| Crystal | Case | Theory | Remark | NQCC C_Q for ¹⁷O [MHz] |
|---|---|---|---|---|
| low-density a-InGaZnO4 (ρ = 5.53 g/cm³) | O atom (bonded to 2 Ga and 2 Zn at 1.91 to 2.16 Å), defect-free quenched configuration #4 | LAK on r2SCAN geometries | such values missed their lab check; a learned potential made the glass | 3.56 |